In-Ga-Zn oxide (amorphous, 2:1:2 metal atomic ratio), O atom (bonded to 2 In and 1 Zn; to 3 In and 1 Zn without the defect; 2.54 Å from the defect) at an O vacancy holding one H (charge +1; as H on metal; the missing O was bonded to 1 In and 3 Zn; nearest metals Zn at 1.9 Å, Zn at 2.3 Å, Zn at 2.5 Å, In at 2.8 Å and Zn at 3.8 Å)
functional: LAK on r²SCAN geometries
remark: such values missed their lab check; a learned potential made the glass
¹⁷O QCC (C_Q): 4.67 MHz

amorphous Ga-Zn oxide (Ga:Zn = 1:2), O atom (bonded to 1 Ga and 2 Zn; 3.36 Å from the defect) at an O vacancy with one H 3.9 Å away (charge -1; as H on metal; the missing O was bonded to 4 Zn; the metals nearest to the vacant site are Zn at 1.6 Å, Zn at 1.8 Å, Zn at 1.9 Å, Zn at 2.1 Å and Zn at 2.9 Å)
functional: HSE06 on r²SCAN geometries
remark: such values missed their lab check; a learned potential made the glass; it may ionize in a larger cell; metals trap two of the electrons, and in HSE06 such forms are almost never as stable as charge +1
¹⁷O QCC (C_Q): 4.72 MHz

amorphous InGaO_x (In/Ga = 2/1), O atom (neighbours Ga at 1.80 Å (which has 4 O), Ga at 1.82 Å (4 O), In at 2.20 Å (6 O); 2.54 Å from the defect) at an O vacancy (charge +2; the missing O was bonded to 1 In and 2 Ga; nearest metals Ga at 2.6 Å, In at 2.7 Å, In at 2.9 Å, Ga at 2.9 Å and Ga at 3.5 Å)
functional: LAK on r²SCAN geometries
remark: such values missed their lab check; a learned potential made the glass; includes a lasting rearrangement of the glass
¹⁷O QCC (C_Q): 4.90 MHz
asymmetry parameter of the nuclear quadrupole interaction: 0.28

Ga₂O₃ with an amorphous structure, O atom (bonded to 3 Ga; 2.08 Å from the defect) at an O vacancy (charge +2; the missing O was bonded to 3 Ga; nearest metals Ga at 2.4 Å, Ga at 2.7 Å, Ga at 2.8 Å, Ga at 3.0 Å and Ga at 3.0 Å)
functional: r²SCAN
remark: such values missed their lab check; a learned potential made the glass
¹⁷O QCC (C_Q): 6.20 MHz
asymmetry parameter of the nuclear quadrupole interaction: 0.36